Calculated properties

[HSE] InGaZnO4 (P2/m), interstitial Ga, with its cations ordered, net spin 0 μB at charge +3 and 1 μB at charge +2, in a metastable form at charge +3 (remark: the same atoms are lower as another defect; one charge is never the lowest (negative U); from an extrapolated curve; such values missed their lab check): relaxation energy in charge state +2, from the equilibrium geometry of charge state +3 = 0.74 eV, SHR in charge state +2, from the geometry of charge state +3 = 19
[r²SCAN+rVV10 on rescaled rev-vdW-DF2 geometries] Ge in place of one Ru atom 0.8 Å below the stepped Ru(10-15) surface (remark: the same calculation in rev-vdW-DF2 missed its lab check on pure metals): ΔE_sub (Ge from Ge(s), Ru to Ru(s)) = -1.40 eV, segregation energy ΔE_seg referenced to a like site 3.9 Å beneath the surface (negative values favour this site) = -1.54 eV
[r²SCAN] ferroelectric orthorhombic hafnium dioxide, palladium interstitial migration, path: the lowest for long-range travel along one line, charge 0 (remark: not checked against measurements): migration energy ΔEm = 0.87 eV, activation volume for migration (positive when the barrier increases with pressure) = 3.3 Å3, dE_m/dε for in-plane biaxial strain, (001) plane (ε > 0 in tension) = -152 meV/%, strain coefficient of the migration energy under uniaxial tension along [100] = -81 meV/%
[ωB97M-V//r²SCAN+rVV10] amorphous SiO2 film surface with an areal OH density of 4.1/nm², reaction O-H* + Si(OH)(OtBu)3 → O-Si(OH)(OtBu)2* + tBuOH (Si(OH)(OtBu)3 = tris(tert-butoxy)(hydroxy)silane), 1.45 nm² cell (remark: r2SCAN+rVV10 missed its lab check on barriers; one patch of a glass that a learned potential made; the slab has a lower form): Ea from the adsorbed state = 1.41 eV, apparent barrier (transition state vs. separated reactants) = -0.16 eV
[HSE06//r²SCAN+rVV10] initially clean Si(100)-p(2×2) with buckled dimers after adsorption of 13.5 H atoms per nm², removal of one surface atom as SiH4(g), 1.18 nm² cell (remark: not checked against measurements; a rebuilt layer, which a real surface needn't reach; an upper bound): energy of removal at the most favourable site found, using surface ligands where any are needed = -0.05 eV
[r²SCAN+rVV10//rev-vdW-DF2] H-elimination step cyclo[CH(CH2CH3)CH2CH2CH2CH2CH2]* → cyclo[C(CH2CH3)CH2CH2CH2CH2CH2]* + H* on an Mo(110) slab (remark: not checked against measurements): ΔEr (each adsorbed species calculated separately) = -0.19 eV
[r²SCAN+rVV10] (100) surface of HfF4, top Hf atom (originally bonded to 6 F) carrying 2 CF3COO (the surface has 2 F fewer), 1.52 nm² cell: Bader partial charge on the hafnium atom = 2.90 e, combined Bader charge of the ligands = -1.38 e, outward atomic displacement of Hf = -0.01 Å, shortest bond distance from the Hf atom to the surface = 2.05 Å, residual coordination number of the Hf atom to the surface = 5